Calculated properties

w-aluminum nitride, Y–O complex (YAl–ON), charge 0, spin 1/2, about C1 symmetry, nucleus: Al with 4 N at 1.87 to 1.90 Å, 3.09 Å from the atom with the most spin; HSE06 (remark: this charge is never the stable one); quadrupole coupling constant C$_{Q}$(²⁷Al) 1.99 MHz; η$_{Q}$ 0.36; Voronoi spin population of the atom 0.011 electrons; l = 0 projected spin population in the atom's PAW sphere 0.003 electrons; local p-channel spin population (PAW-sphere projection) 0.003 electrons; d-orbital spin population in the atom's PAW sphere 0.001 electrons
alpha-alumina, Y–C complex (YAl–CAl), charge +2, spin 1/2, about C1 symmetry, nucleus: Al with 6 O at 1.81 to 2.01 Å, 2.01 Å from the atom with the most spin; DD-PBE0 on HSE06 geometries; quadrupole coupling constant C$_{Q}$(²⁷Al) -8.20 MHz; Voronoi spin population of the atom -0.005 electrons